| Formula | Method | Heat of formation [eV/atom] |
|---|---|---|
| Heusler ScNi2In | r2SCAN | -0.5 |